Computed values

Calculations on A15 Mo3Sn in Pm-3n ((001) top surface, current in that plane and perpendicular to [100], single crystal with fully diffuse surfaces) with r2SCAN + a Boltzmann size-effect model (remark: not checked against measurements; its bulk resistivity comes from a calculation that missed its lab check) yield a ρ_film (5 nm, 295 K) of 27.7 μΩ cm, a ρ_film (10 nm, 295 K) of 22.5 μΩ cm and a ρ_film (20 nm, 295 K) of 19.9 μΩ cm. With DD-PBE0, we obtain for an O-O dimer formed by self-trapped holes (peroxide, defect charge +2) in a-InGaZnO4 (on atoms within a few Å of an O site at the top of the valence band, originally bonded to Zn at 1.95 Å, Ga at 1.95 Å, Zn at 2.00 Å, In at 2.17 Å) (remark: a learned potential made the glass; not checked against measurements, and a related check on crystals missed; one site in one model) a (0/2+) charge transition level below the CBM of 2.26 eV and a (0/2+) charge transition level above the VBM of 1.03 eV. Calculations on NH2NH adsorbed on Ir(111) with a precoverage of 3.9 NH nm⁻² (surface cell area 1.03 nm²) with rev-vdW-DF2 (remark: the layer has a lower arrangement that the search missed; the search may have missed a lower arrangement of the layer) yield a net Bader charge of the adsorbate of -0.18 e, an adsorption-induced work function change of -0.98 eV and a wavenumber of the stiffest harmonic adsorbate mode of 3356 cm^-1. Calculations on the Ru vacancy on Al-terminated CsCl-type RuAl(111) (ideal cut, lowest-energy termination) with GGA-PBEsol (remark: not checked against measurements; this ideal face wouldn't be stable in equilibrium; uses lower magnetic states in which it wasn't relaxed) yield an E_f^eff at 300 °C (relative to stoichiometric bulk) of -0.08 eV. Calculations on gaseous Y(OH)3⁻ (doublet, anion of: trihydroxoyttrium) with ωB97X-D3(BJ) (remark: a structure keeps a stray imaginary mode) yield a zero-point energy EZP of 0.930 eV and a maximum harmonic wavenumber ν̃_max of 4026 cm^-1. Calculations on the third transition state in the aqueous cleavage of the Si-N bond of Si(NH2)3-NHSi(CH3)3 (a cluster model of SiCN) by F⁻ (3 further explicit waters, etchant at 1 mol/L, associative path; at this point: Si-N breaks) with ωB97M-V/SMD//B3LYP-D4 yield a Wiberg index of the scissile Si–N bond to the leaving group of 0.17, a central Si atomic charge (IAO) of 1.81 e and a charge of the departing N atom in the intrinsic atomic orbital basis of -0.98 e. Calculations on gaseous Si3Cl8 (name: octachlorotrisilane) with B2GP-PLYP-D3(BJ)//ωB97X-D3(BJ) yield an IE_v of 9.90 eV, an adiabatic ionization energy of 9.36 eV and an EA_ad of 1.51 eV. Calculations on the dissociation of adsorbed Al(CH3)2Cl into adsorbed Al(CH3)2 and Cl on the Al/Ni-terminated NiAl(110) surface with harmonic transition-state theory on optB88-vdW//rev-vdW-DF2 (remark: the same calculation in rev-vdW-DF2 missed its lab check on barriers; the saddle has no imaginary mode on a rigid slab) yield a log10 of the forward rate constant in s⁻¹ at 200 °C of 10.3, a log10 of the forward rate constant in s⁻¹ at 300 °C of 10.8, a log10 of the forward rate constant in s⁻¹ at 400 °C of 11.1, a common logarithm of the rate constant of the back reaction in s⁻¹ per site, at 300 °C and unit coverages of 12.1 and a log10 γ at 300 °C, γ = reaction probability per gas-surface collision of 0.0. With LAK on r2SCAN geometries, we obtain for a Ga atom (bonded to 4 O; 3.29 Å from the defect) at interstitial H (charge -1; as H on metal; nearest metals Zn at 1.9 Å, In at 2.0 Å, In at 2.2 Å, Zn at 3.2 Å and Ga at 3.3 Å) in amorphous In-Ga-Zn oxide (In:Ga:Zn = 5:1:6) (remark: such values missed their lab check; a learned potential made the glass; usually not the lowest form at this charge) a ⁷¹Ga quadrupole coupling C_Q (eQV_zz/h) of 17.9 MHz. Calculations on Mo (molybdenum) in Im-3m (under [111] uniaxial tensile stress) with GGA-PBEsol yield a tensile stress (true) at 1% extension of 2.77 GPa, a tensile stress (true) at 2.5% extension of 6.54 GPa, a tensile stress (true) at 5% extension of 11.8 GPa, a tensile stress (true) at 7.5% extension of 16.4 GPa, a tensile stress (true) at 10% extension of 20.3 GPa and a tensile stress (true) at 12.5% extension of 23.2 GPa. With LC-ωPBE-D3(BJ)/SMD//B3LYP-D4, we obtain for Zr–N bond cleavage in ZrF3-NHZr(OH)3 (a cluster model of an oxidized zirconium nitride surface) by HF in aqueous solution (plus 3 explicit H2O, etchant conc. 1 M, route beginning with attachment of the incoming group to the metal) (remark: this method missed its lab check; the metal has fewer neighbors than in many solids, so may react far more easily than its film; the metal may hold too few waters; ωB97M-V's barriers on metals are below measured ones; forms with a further bridge, which can be much lower, were left out) a ΔG‡ at 25 °C (maximum rise in G from the reactants or any prior minimum) of 64.2 kJ mol⁻¹ and a decadic logarithm of the Eyring–Polanyi rate per bond in s⁻¹ at 25 °C with etchant at 1 mol dm⁻³ of 1.5. With a collision-limit estimate on PBE0-D3(BJ), we obtain for the gas-phase reaction [AlH2F]2 → 2 AlH2F (remark: not checked against measurements) a log10(k∞,max/s⁻¹) at 200 °C of -1.0, a log10(k∞,max/s⁻¹) at 300 °C of 2.3 and a log10(k∞,max/s⁻¹) at 400 °C of 4.7.